r2SCAN+rVV10 predicts that atomic N adsorbed on α-cristobalite SiO2(101) with 4.9 Si-CH3 per nm² (coverage 0.61 per nm²) (remark: at best metastable, as a reacted form is lower in r2SCAN+rVV10) has a deformation energy of the surface of 0.01 eV, an interaction energy of the deformed adsorbate and surface of -0.12 eV, a nonlocal dispersion term of the adsorption energy of -0.09 eV, a zero-point energy change on adsorption of 0.02 eV and a highest harmonic wavenumber of the adsorbate of 112 cm-1.
r2SCAN+rVV10 predicts that SiI4 adsorbed on bare Si(100), with buckled dimers (p(2×2)) (coverage 0.85 per nm², intact) (remark: at best metastable, as a reacted form is lower in r2SCAN+rVV10) has a deformation energy of the surface of 0.11 eV, a deformation energy of the adsorbate of 0.08 eV, an interaction energy of the deformed adsorbate and surface of -1.04 eV, a nonlocal dispersion term of the adsorption energy of -0.49 eV, a zero-point energy change on adsorption of 0.00 eV and a highest harmonic wavenumber of the adsorbate of 402 cm-1.
r2SCAN+rVV10 predicts that hydroxylated α-Al2O3(0001) (15.3 bridging OH per nm²) with adsorbed CrO2Cl2 (coverage 0.73 per nm², intact) (remark: the gap nearly closes, so it's sensitive to the cell and method) has a deformation energy of the surface of 0.02 eV, a deformation energy of the adsorbate of 0.04 eV, an interaction energy of the deformed adsorbate and surface of -0.61 eV, a nonlocal dispersion term of the adsorption energy of -0.28 eV, a zero-point energy change on adsorption of 0.01 eV and a highest harmonic wavenumber of the adsorbate of 1077 cm-1.